Simulation summary

Compound  Case  Theory  Remark  Result
OH-terminated a-MoO3 (4.1 OH/nm²) as a model for molybdenum native oxide  reaction Hf(NMe2)4 → Hf(NMe2)3* + NMe2* (Hf(NMe2)4 = tetrakis(dimethylamido)hafnium) at a full inhibitor layer of (dimethylamino)trimethylsilane (bound by SiMe3(NMe2) + H* → SiC3H9* + C2H7N; 2.7 per nm²), less one molecule per cell,, cell footprint 1.46 nm²  r2SCAN+rVV10  not checked against measurements; from a constrained structure, not a true saddle; one patch of a glass that a learned potential made  transition-state energy relative to the separated reactants -0.54 eV; activation barrier relative to the adsorbed state 1.01 eV; inhibitor-induced shift in transition-state energy (inhibited minus uninhibited surface, each at its best site) 0.72 eV
bare tungsten(110)  reaction [CH3S]* + HfCl4 → Cl* + [CH3S]HfCl3 at a full inhibitor layer of methanethiol (bound by MeSH → CH3S* + ½ H2; 8.1 per nm²), less one molecule per cell,, cell footprint 1.48 nm²  r2SCAN+rVV10  not checked against measurements; a lower path may exist; the reference layer relaxed to a lower form  transition-state energy relative to the separated reactants 0.73 eV; activation barrier relative to the adsorbed state 1.17 eV
amorphous Al2O3 with 7.2 OH per nm²  reaction [C2H5O]* + MoOCl4 → Cl* + [C2H5O]MoOCl3 at a full inhibitor layer of ethanol (bound by EtOH + OH* → C2H5O* + H2O; 5.4 per nm²), 1.11 nm² cell  rev-vdW-DF2//r2SCAN+rVV10  not checked against measurements; from a constrained structure, not a true saddle; one patch of a glass that a learned potential made; the slab has a lower form  transition-state energy relative to the separated reactants 0.03 eV; activation barrier relative to the adsorbed state 0.52 eV
amorphous HfO2 with 6.7×10¹⁴ OH/cm²  reaction [C2H5S]* + HfCp(NMe2)3 → NMe2* + [C2H5S]Hf(C5H5)(NMe2)2 (HfCp(NMe2)3 = (cyclopentadienyl)tris(dimethylamido)hafnium) at a full inhibitor layer of ethanethiol (bound by EtSH + OH* → C2H5S* + H2O; 3.3 per nm²), cell footprint 1.19 nm²  rev-vdW-DF2//r2SCAN+rVV10  not checked against measurements; an unconfirmed saddle; one patch of a glass that a learned potential made  transition-state energy relative to the separated reactants 0.62 eV; activation barrier relative to the adsorbed state 1.39 eV